Simulation summary

WC run on LiAg2Al (P4/mmm, tetragonal), +0.5% biaxial strain in the (001) plane finished: calculated E_gap = 0.00 eV
PW91 run on Ni6GeSi (P4/mmm), +2% uniaxial strain along [001] finished: calculated E_gap = 0.00 eV
GGA-PBEsol run on CuInSe2 (P3m1, trigonal), +1% biaxial strain in the (0001) plane finished: lattice constant a = 4.108 angstrom, c-axis length = 6.681 angstrom, volumetric mass density = 5.718 g/cm3, average nearest-neighbor distance ⟨dNN⟩ = 2.461 angstrom, minimum first-shell coordination distance d_min of Se = 2.408 angstrom, distance from selenium to the furthest atom in its first coordination sphere = 2.676 angstrom [measured: unstrained CuInSe2 (chalcopyrite, I-42d): density 5.77 g/cm³]
SevenNet-0 (machine-learned potential) run on LiAsCr4O8 (Imm2, orthorhombic) (remark: doubtful) finished: atomic volume = 11.1 Å3/atom